First-principles data

PBEsol run on orthorhombic HfV3CN2 (Imm2, No. 44) finished: V/N = 10.5 Å^3/atom
HSE06 run on orthorhombic ordered Hg0.5Mg0.5Se (Pmc2_1, No. 26), +3.6% biaxial strain in the (001) plane finished: unit-cell parameter a = 4.464 Å, b = 7.655 Å, c = 6.799 Å, theoretical density = 5.472 g/cm3, average nearest-neighbor distance = 2.627 Å, shortest Hg–neighbor distance in the first coordination shell = 2.688 Å
r2SCAN run on trigonal In3Al3P2Sb4 (P3m1, No. 156), on the lattice of Ga3Al3P2Sb4 (remark: without LO-TO splitting) finished: ω_max(Γ) = 466 1/cm
PBEsol run on tetragonal RbClF (I4/mmm, No. 139) finished: Voigt–Reuss–Hill shear modulus = 9.12 GPa, Hill-averaged Young's modulus = 24.00 GPa, C11 = 33.56 GPa, C12 = 15.70 GPa, C13 = 9.99 GPa
r2SCAN run on orthorhombic Ta2Ni (Fmmm, No. 69) finished: theoretical density = 15.12 g/cm3, average nearest-neighbor distance = 2.612 Å, unit-cell parameter a = 3.646 Å, b = 4.190 Å, c = 12.10 Å, mean Ni-site bond distance (CN = 12) = 2.733 Å
PBEsol run on rhombohedral PbSnSSe (R-3m, No. 166) finished: V/N = 26.0 Å^3/atom
BEEF-vdW run on rhombohedral Ba2CoGa (R3m, No. 160) finished: V/N = 35.9 Å^3/atom
WC run on trigonal ordered GaP0.5As0.5 (P3m1, No. 156), +0.5% biaxial strain in the (0001) plane finished: V/N = 21.9 Å^3/atom